Simulation summary

Compound  Symmetry  System  Method  Remark  Result  measured
alpha-GeTe  R3m  (11-20) surface plane, film thickness 12.5 Å  HSE06@PBE  -  calculated band-gap energy 0.97 eV  bulk GeTe (R3m): optical gap 0.8 eV (crystalline, approximate absorption edge, probably Burstein-shifted above the true gap)
TaSnS2Se2  Pm  P dopant on a S site (next to 2 Sn and 1 Ta), 1 in every 8 substituted  r2SCAN+D3(BJ)  doubtful: it includes the strain energy of another functional's geometry  energy of substitution 1.63 eV  -